{"formula": "NbMoSe₂S₂", "sg": "P3m1, #156", "case": "neutral Se on the Mo site, 24-atom cell", "xc": "PBE+D3(BJ)", "average outward movement of the atoms coordinating the defect site [Å]": 0.109, "maximum change in position of a host atom [Å]": 0.215}
{"formula": "In2GaAlO6", "sg": "R3", "case": "neutral In-on-Al antisite, 40-atom cell", "xc": "DFT-PBE", "average outward movement of the atoms coordinating the defect site [Å]": 0.172, "maximum change in position of a host atom [Å]": 0.226}
{"formula": "Ga₂AlPAs₂", "sg": "I-4m2, #119", "case": "neutral Al on the Ga site, 30-atom cell", "xc": "DFT-PBEsol", "average outward movement of the atoms coordinating the defect site [Å]": 0.004, "maximum change in position of a host atom [Å]": 0.008}
{"formula": "HfO2", "sg": "Pbca", "case": "neutral Hf vacancy, 24-atom cell", "xc": "DFT-PBE", "average outward movement of the atoms coordinating the defect site [Å]": 0.256, "maximum change in position of a host atom [Å]": 0.517}
{"formula": "palladinite (PdO)", "case": "neutral O-site vacancy, 32-atom cell", "xc": "DFT-PBE", "average outward movement of the atoms coordinating the defect site [Å]": -0.172, "maximum change in position of a host atom [Å]": 0.178}
{"formula": "Ge₂SbAsTe₅", "sg": "P3m1, #156", "case": "neutral Te-site vacancy (next to 3 Sb), 36-atom cell", "xc": "rev-vdW-DF2", "average outward movement of the atoms coordinating the defect site [Å]": -0.166, "maximum change in position of a host atom [Å]": 0.186}
{"formula": "ordered Mg₀.₈Zn₀.₂S", "sg": "C2/m, #12", "case": "neutral Mg-site vacancy (site 1 of 2), 30-atom cell", "xc": "DFT-PBE", "average outward movement of the atoms coordinating the defect site [Å]": 0.089, "maximum change in position of a host atom [Å]": 0.135}
{"formula": "Ti8Si7Ge", "sg": "P2/m", "case": "neutral Si vacancy (site 1 of 5), 32-atom cell", "xc": "DFT (r2SCAN)", "average outward movement of the atoms coordinating the defect site [Å]": -0.025, "maximum change in position of a host atom [Å]": 0.104}
{"formula": "Ba₃Si₆N₄O₉", "sg": "P3, #143", "case": "neutral O-site vacancy (site 1 of 3), 44-atom cell", "xc": "DFT-PBEsol", "average outward movement of the atoms coordinating the defect site [Å]": -0.196, "maximum change in position of a host atom [Å]": 0.340}
{"formula": "ordered Ge₀.₆₂₅Si₀.₃₇₅", "sg": "Cm, #8", "case": "neutral Ge on the Si site (site 1 of 6), 32-atom cell", "xc": "DFT-PBE", "average outward movement of the atoms coordinating the defect site [Å]": 0.039, "maximum change in position of a host atom [Å]": 0.050}
{"formula": "Mg3ICl5", "sg": "P31m", "case": "neutral Mg-on-Cl antisite (site 1 of 2), 27-atom cell", "xc": "r2SCAN+D3(BJ)", "average outward movement of the atoms coordinating the defect site [Å]": -0.444, "maximum change in position of a host atom [Å]": 0.559}
{"formula": "WSSe", "sg": "P-6m2, #187", "case": "neutral W-site vacancy (next to 6 S), 24-atom cell", "xc": "PBE+D3(BJ)", "average outward movement of the atoms coordinating the defect site [Å]": 0.022, "maximum change in position of a host atom [Å]": 0.077}
{"formula": "ordered GaTe₀.₇₅Se₀.₂₅", "sg": "P3m1, #156", "case": "neutral Ga on the Te site (site 2 of 3), 32-atom cell", "xc": "r2SCAN+D3(BJ)", "average outward movement of the atoms coordinating the defect site [Å]": 0.028, "maximum change in position of a host atom [Å]": 0.072}
{"formula": "Mg₂ZnO₃", "sg": "P-3m1, #164", "case": "neutral O-site vacancy (next to 6 Mg), 24-atom cell", "xc": "DFT-PBEsol", "average outward movement of the atoms coordinating the defect site [Å]": 0.015, "maximum change in position of a host atom [Å]": 0.015}
{"formula": "MoN", "sg": "P3m1, #156", "case": "neutral Mo-site vacancy, 36-atom cell", "xc": "DFT-PBEsol", "average outward movement of the atoms coordinating the defect site [Å]": 0.056, "maximum change in position of a host atom [Å]": 0.108}
{"formula": "Hf₂Ti₂NbN₅", "sg": "Imm2, #44", "case": "neutral Hf on the Nb site, 50-atom cell", "xc": "DFT-PBEsol", "average outward movement of the atoms coordinating the defect site [Å]": -0.009, "maximum change in position of a host atom [Å]": 0.052}
{"formula": "HfZrCN", "sg": "R3m, #160", "case": "neutral N-site vacancy, 28-atom cell", "xc": "DFT-PBE", "average outward movement of the atoms coordinating the defect site [Å]": 0.064, "maximum change in position of a host atom [Å]": 0.069}
{"formula": "half-Heusler TiNiSn", "sg": "F-43m", "case": "neutral Sn vacancy, 24-atom cell", "xc": "DFT-PBEsol", "average outward movement of the atoms coordinating the defect site [Å]": -0.008, "maximum change in position of a host atom [Å]": 0.019}
{"formula": "CdHgZnTe₃", "sg": "P3m1, #156", "case": "neutral Hg on the Zn site, 24-atom cell", "xc": "DFT-PBEsol", "average outward movement of the atoms coordinating the defect site [Å]": 0.133, "maximum change in position of a host atom [Å]": 0.147}
{"formula": "Pb₃ZrTi₂O₉", "sg": "P4mm, #99", "case": "neutral O-site vacancy (site 2 of 6), 30-atom cell", "xc": "DFT-PBEsol", "average outward movement of the atoms coordinating the defect site [Å]": 0.248, "maximum change in position of a host atom [Å]": 0.248}
{"formula": "beta-TiCl₃", "case": "neutral Ti-site vacancy, 24-atom cell", "xc": "PBE+D3(BJ)", "average outward movement of the atoms coordinating the defect site [Å]": 0.047, "maximum change in position of a host atom [Å]": 0.363}
{"formula": "Ba2SrTi3O9", "sg": "Pmm2", "case": "neutral O vacancy (site 5 of 6), 30-atom cell", "xc": "DFT-PBE", "average outward movement of the atoms coordinating the defect site [Å]": 0.108, "maximum change in position of a host atom [Å]": 0.123}
{"formula": "ordered W₀.₇₅Mo₀.₂₅Se₂", "sg": "P-6m2, #187", "case": "neutral Mo on the Se site (site 2 of 4), 36-atom cell", "xc": "rev-vdW-DF2", "average outward movement of the atoms coordinating the defect site [Å]": -0.151, "maximum change in position of a host atom [Å]": 0.151}
{"formula": "W₂MoGe₂Si₄", "sg": "Fmm2, #42", "case": "neutral Si-site vacancy (next to 2 Ge, 3 Mo, 3 Si and 2 W), 27-atom cell", "xc": "DFT (r2SCAN)", "average outward movement of the atoms coordinating the defect site [Å]": 0.007, "maximum change in position of a host atom [Å]": 0.127}
{"formula": "ordered AlSb₀.₂₅As₀.₇₅", "sg": "P-42m, #111", "case": "neutral Al on the As site (site 2 of 2), under +1.5% of biaxial strain in the (001) plane, 64-atom cell", "xc": "DFT-PBEsol", "average outward movement of the atoms coordinating the defect site [Å]": 0.095, "maximum change in position of a host atom [Å]": 0.191}
{"formula": "ordered Sc₀.₅In₀.₂₅Al₀.₂₅N", "sg": "Pmm2, #25", "case": "neutral In-site vacancy, 32-atom cell", "xc": "DFT (r2SCAN)", "average outward movement of the atoms coordinating the defect site [Å]": 0.042, "maximum change in position of a host atom [Å]": 0.079}
{"formula": "Ta₆CN₂", "sg": "P312, #149", "case": "neutral N-site vacancy (site 1 of 2), 27-atom cell", "xc": "DFT-PBEsol", "average outward movement of the atoms coordinating the defect site [Å]": 0.009, "maximum change in position of a host atom [Å]": 0.028}
{"formula": "Ge₃Si₂C₃", "sg": "P3m1, #156", "case": "neutral Ge-site vacancy (site 2 of 3), 32-atom cell", "xc": "DFT-PBE", "average outward movement of the atoms coordinating the defect site [Å]": -0.397, "maximum change in position of a host atom [Å]": 0.474}
{"formula": "Ga₂NbSbO₈", "sg": "Cm, #8", "case": "neutral O-site vacancy (site 8 of 8), 36-atom cell", "xc": "DFT-PBEsol", "average outward movement of the atoms coordinating the defect site [Å]": -0.073, "maximum change in position of a host atom [Å]": 0.285}
{"formula": "MgGeFe4O8", "sg": "F-43m", "case": "neutral O vacancy (next to 3 Fe and 1 Mg), 28-atom cell", "xc": "DFT-PBEsol", "average outward movement of the atoms coordinating the defect site [Å]": -0.118, "maximum change in position of a host atom [Å]": 0.212}
{"formula": "LaIrSi₃", "sg": "I4mm, #107", "case": "neutral Si-site vacancy (5-fold site), 25-atom cell", "xc": "DFT (r2SCAN)", "average outward movement of the atoms coordinating the defect site [Å]": 0.201, "maximum change in position of a host atom [Å]": 0.251}
{"formula": "Zr₃O", "sg": "P6₃22, #182", "case": "neutral O-site vacancy, 24-atom cell", "xc": "DFT-PBEsol", "average outward movement of the atoms coordinating the defect site [Å]": 0.017, "maximum change in position of a host atom [Å]": 0.038}